Calculations on CdScSbS in R3m with DFT (PBEsol) yield a formation energy of -0.55 eV per atom. With TM, we obtain for Cu2HgSiS3Se in Cm a formation energy of -0.34 eV per atom. With r2SCAN meta-GGA, we obtain for Ba₂ZnBi₂ in Ibam a formation energy of -0.94 eV per atom. Calculations on CoAl2 in Fm-3m with DFT-LDA yield a formation energy of -0.34 eV per atom. Calculations on Mn₆S₃SeTe₂ in Cm with DFT (PBEsol) yield a formation energy of -0.15 eV per atom. With HSE06 hybrid DFT, we obtain for Ta₃NbW₂Pt₂ in Pmm2 a formation energy of -0.37 eV per atom. Calculations on ZrSnS2Se2 in Cm with PET-MAD-S 1.6 (machine-learned potential) yield a formation energy of -1.05 eV per atom. Calculations on HgGa₂SSe₃ in P1 with PET-OMat-S+D3(BJ) (machine-learned potential) yield a formation energy of -0.52 eV per atom. Calculations on La₂ScTe in R3̄m with r2SCAN meta-GGA yield a formation energy of -0.66 eV per atom. Calculations on C2H8ClN in C2/m with r²SCAN+D3(BJ) yield a formation energy of -0.38 eV per atom. With r2SCAN meta-GGA, we obtain for Ca₂RuZnO₆ in I4/m a formation energy of -2.04 eV per atom. Calculations on V₂NbCu₃ in P4/mmm with rev-vdW-DF2 yield a formation energy of 0.14 eV per atom. With DFT (PBEsol), we obtain for Pb₄CdS₅ in R3̄m a formation energy of -0.54 eV per atom. Calculations on Ta5NbC3 in P31m with DFT (PBEsol) yield a formation energy of -0.65 eV per atom. Calculations on PoCl₂ in Fm3̄m with MS1 yield a formation energy of 0.06 eV per atom. Calculations on CoPd₄In₅ in P4/mmm with BEEF-vdW yield a formation energy of -0.34 eV per atom. With r2SCAN meta-GGA, we obtain for Ti₆Bi₂P in P6̄2m a formation energy of -0.56 eV per atom. Measurements on Ir3Si (I4/mcm) find a formation enthalpy of -36.7 kcal/mol (298 K). With MACE-MPA-0 (machine-learned potential), we obtain for Ir3Si in Fm-3m a formation energy of 0.19 eV per atom. Calculations on Ag₃VSSe₃ in R3m with HSE06 hybrid DFT yield a formation energy of -0.46 eV per atom. Calculations on ordered InTe₀.₅Se₀.₅ in P3m1 with r²SCAN+D3(BJ) yield a formation energy of -0.54 eV per atom. With DFT (PBEsol), we obtain for Ta₃Mo₅ in P4/mmm a formation energy of -0.18 eV per atom. With r²SCAN+rVV10, we obtain for LaRhPtSi₂ in P4/nmm a formation energy of -1.19 eV per atom. With DFT (PBEsol), we obtain for Sc2CoPb in P4/mmm a formation energy of -0.37 eV per atom. With r2SCAN meta-GGA, we obtain for Cs₂LiFeCl₆ in Fm3̄m (remark: not the ground state) a formation energy of -1.81 eV per atom.